Calculated properties

According to HSE06+D3, Ga4GeSb2Te (space group No. 121) has a total magnetic moment per atom of 0.00 μB/atom.

According to r²SCAN, a (131)-oriented surface of Fe5Ir (space group No. 65) has a work function of 4.90 eV.

At the Boltzmann equation in the hybrid HSE06 level, CoAs2O6 (space group No. 162) (temperature: 300) shows an avg. phonon linewidth/frequency (300 K, BTE, HSE06) of 0.93 % and a coherence (tunnelling) conductivity normalised to total κ_L at 300 K (HSE06 + BTE) of 1.30 %.

According to r²SCAN, Dy6Ni2Ga (space group No. 71) has a formation energy of -0.39 eV per atom.

According to AMSET (on r²SCAN's bands), Ba2Sr5B4S13 (space group C2/c) has an electron drift mobility in the photodiode of 1.5 cm²/(V s) and a mobility μ_p of holes in the photodiode material of 0.3 cm²/(V s).

At the r²SCAN level, CaCu3Zn2 (space group No. 65) shows a ρ_calc of 6.41 g cm⁻³, an energy above the lowest-energy combination of other phases of 0 meV per atom, a cohesive energy E_c of 2.99 eV per atom and a density of states at the Fermi level of 0.43 per eV per atom.

According to the Bethe-Salpeter equation for an X-ray absorption spectrum (on r²SCAN's bands), Sr2Hf7O16 (space group No. 148) (element: O, site: O4) (remark: at one of O's 4 sites) has a Bethe–Salpeter O 1s photoabsorption cross section at the lowest-energy peak of 1.63 Mb.

At the Meep, on r²SCAN level, YCo12B6 (space group No. 166) shows a wire-grid polarisation extinction ratio for 193 nm light of 22.0 dB and a wire-grid polarizer transmittance at 193 nm of 30 %.